Calculated properties

Calculations on orthorhombic Sr2OIBr [Ima2] ((100) plane strained biaxially by +0.75%) with DFT-PBEsol yield a lowest q = 0 optical phonon frequency ν_opt (minus sign if imaginary) of 38.62 cm⁻¹, a mean electronic dielectric constant ε_∞ of 3.773 and a long-wavelength index of refraction (isotropic average) of 1.942.
Calculations on trigonal rubidium cesium platinum carbide (RbCsPtC2) [P3m1] with DFT-PBEsol yield a lowest q = 0 optical phonon frequency ν_opt (minus sign if imaginary) of 31.47 cm⁻¹.
Calculations on rhombohedral RbICl2 [R-3m] with PET-OMat-S (machine-learned potential) yield a lowest q = 0 optical phonon frequency ν_opt (minus sign if imaginary) of 28.45 cm⁻¹.
Calculations on Cu3AsSe4 [I-42m] (+1.6% uniaxial strain along [001]) with DFT (LDA) yield a lowest q = 0 optical phonon frequency ν_opt (minus sign if imaginary) of 66.82 cm⁻¹.
Calculations on cubic perovskite BaOsO3 (16 GPa) with CHGNet 0.3.0 (machine-learned potential) yield a lowest q = 0 optical phonon frequency ν_opt (minus sign if imaginary) of 57.82 cm⁻¹.
Calculations on Ag2MnPbS4 [I-42m] with DFT (r2SCAN) yield a lowest q = 0 optical phonon frequency ν_opt (minus sign if imaginary) of 37.24 cm⁻¹.
With r2SCAN+D3(BJ), we obtain for rhombohedral Ge4SF6 [R3] a lowest q = 0 optical phonon frequency ν_opt (minus sign if imaginary) of 64.47 cm⁻¹.
Calculations on tetragonal silver copper iodide (AgCu2I4) [P-42m] ((001) plane strained biaxially by +1.2%) with DFT-PBEsol yield a lowest q = 0 optical phonon frequency ν_opt (minus sign if imaginary) of 44.62 cm⁻¹.
Calculations on monoclinic cesium potassium rubidium fluoride (CsK2Rb2F5) [C2/m] (uniaxial strain ε = -3% along [001]) with DFT (r2SCAN) yield a lowest q = 0 optical phonon frequency ν_opt (minus sign if imaginary) of 51.23 cm⁻¹, a mean electronic dielectric constant ε_∞ of 2.075 and a long-wavelength index of refraction (isotropic average) of 1.440.
Calculations on Ba3Cu2O5 [Immm] with DFT (r2SCAN) yield a lowest q = 0 optical phonon frequency ν_opt (minus sign if imaginary) of 69.58 cm⁻¹.
Calculations on tetragonal intermetallic MnAuNi [I4mm] with DFT-PBEsol (remark: not the ground state) yield a lowest q = 0 optical phonon frequency ν_opt (minus sign if imaginary) of 152.0 cm⁻¹.
With hybrid DFT (HSE06), we obtain for cubic intermetallic WRu2Zn [Fm-3m] (5 GPa) a lowest q = 0 optical phonon frequency ν_opt (minus sign if imaginary) of 147.0 cm⁻¹.
Calculations on tetragonal Na2ZnGeTe4 [I-4] with DFT-PBEsol yield a lowest q = 0 optical phonon frequency ν_opt (minus sign if imaginary) of 25.14 cm⁻¹.
With PET-OMat-S (machine-learned potential), we obtain for Cu3Sc3SeS5 [P31m] a lowest q = 0 optical phonon frequency ν_opt (minus sign if imaginary) of 23.46 cm⁻¹.
With DFT (r2SCAN), we obtain for tetragonal cadmium zinc tin antimonide (CdZnSn2Sb4) [I-4] a lowest q = 0 optical phonon frequency ν_opt (minus sign if imaginary) of 41.84 cm⁻¹.
Calculations on BeS [P-3m1] (-3% biaxial strain in the (0001) plane) with SevenNet-0+D3(BJ) (machine-learned potential) yield a lowest q = 0 optical phonon frequency ν_opt (minus sign if imaginary) of 167.3 cm⁻¹.